Calculated properties

According to r²SCAN, AlB2-type TiB2 (10-11) (top layer B, then Ti) has a surface energy of 3.24 J/m2. According to PBE0, N on O's site next to Sc on Hf's site in monoclinic HfO2 [P21/c] (remark: N_O–Sc_Hf(+3) has rearranged away from the named sites) has a transition level above valence band (+3/+2) of 1.88 eV. According to r²SCAN with HSE06 band edges, Co on Li's site in Li8Nb2O9 [P-1] (site 2i at 0.29 0.63 0.05) (remark: further charges may be stable) has an emission width at 300 K (hole capture at charge 0) of 0.68 eV. At the r²SCAN level, PdAu2F8 [P2_1/c] shows a net magnetic moment of 0.00 μB/atom. At the r²SCAN level, Ca4IrO6 (11-20) [R-3c] (top layer Ca2O2, then Ca) shows a tensile surface stress averaged over directions of -0.1 N/m. At the HSE level, a substitutional zirconium impurity at the yttrium site in Y2(CN2)3 [C2/m] (remark: further charges may be stable) shows a transition level above valence band (+1/0) of 2.90 eV and a transition level below conduction band (+1/0) of 0.66 eV. According to r²SCAN, a neutral missing tellurium atom in ordered BeTe0.6Se0.4 [I-4m2] (Te-rich chemical potential, lattice site 2c, frac. coords. [0, 0.5, 0.25]) has a unrelaxed formation energy of 4.70 eV and a change of net moment of 0.0 μB. At the r²SCAN+U level, the (100) surface of Ba2CoWO6 [Fm-3m] (ending in half a plane of Ba over O) shows a calculated gap at face of 2.71 eV.